DFT results

| crystal | space group | case | method | remark | electron band mass [m_0] |
|---|---|---|---|---|---|
| molybdomenite (PbSeO₃) | - | ultrathin sheet, number of layers: 1 | LDA | - | 2.86 |
| K₄I₃Cl | Im-3m | - | PBE+D3 | - | 0.31 |
| Li2TaNbO6 | Fm-3m | - | MS2 | - | 0.42 |
| KNaLa₂Sn₄O₁₂ | Pmm2 | - | PBE | - | 0.20 |
| MgCdZn₂Te₄ | Cm | - | PBE | - | 0.09 |
| ZrHf₂TiO₈ | C222 | - | PBE | - | 0.95 |
| Sb₂STe₂ | R3m | - | PBEsol+D3(BJ) | doubtful | 0.10 |
| brucite MgH₂O₂ | - | ultrathin sheet, number of layers: 1 | r2SCAN+D3(BJ) | - | 0.77 |
| Mo₂S₃Te | Cm | ultrathin sheet, number of layers: 1 | PBE+D3(BJ) | - | 0.63 |
| Al₁₂SbP₃As₈ | Cm | - | r2SCAN | doubtful | 0.33 |
| WMoSe4 | Cc | sheet, 1 layer | PBE+D3(BJ) | doubtful | 0.72 |
| In₃GaTe₂SeS | Cm | - | r2SCAN+D3(BJ) | - | 0.13 |
| Ag10P2S8ICl3 | Cm | - | PBEsol | - | 0.21 |
| PbF₄ | I4/mmm | - | PBE+D3(BJ) | - | 0.76 |
| Zr₂SnGeSi₂N₈ | Pm | - | mBJ | - | 0.93 |
| Cd₂Zn₂SeS₃ | Fmm2 | - | PBE | - | 0.12 |
| Mg3Cd3S3TeSe2 | P31m | - | LDA | - | 0.15 |
| Na₃AuO | Pm-3m | - | r2SCAN | - | 0.27 |
| Sn₃SSe₅ | Cm | ultrathin sheet, number of layers: 1 | r2SCAN+D3(BJ) | doubtful | 0.33 |
| MgZn3Ge2Si2N8 | P1 | - | PBE | - | 0.26 |
| Ga₄SeS₃ | Cm | ultrathin sheet, 2 monolayers | PBE+D3(BJ) | - | 0.19 |
| Ca3CdN2I2 | Cmm2 | - | PBEsol | - | 0.41 |
| orthorhombic GeS | Pnma | sheet, 2 layers | rev-vdW-DF2 | - | 1.33 |
| Pb₆Se₂STe₃ | Cm | - | LDA | doubtful | 0.13 |